According to DFT-r2SCAN, an O atom (bonded to 4 Zn; 3.15 Å from the defect) at interstitial H (charge -1; as H on metal; nearest metals Zn at 1.7 Å, In at 1.9 Å, Ga at 2.9 Å, In at 3.1 Å and Ga at 3.5 Å) in amorphous InGaZnO4 (cooled at 270 K/ps) (remark: such values missed their lab check; a learned potential made the glass; usually not the lowest form at this charge; includes a lasting rearrangement of the glass) has a ¹⁷O C_Q of -1.65 MHz and a quadrupolar asymmetry parameter η$_{Q}$ of 0.77.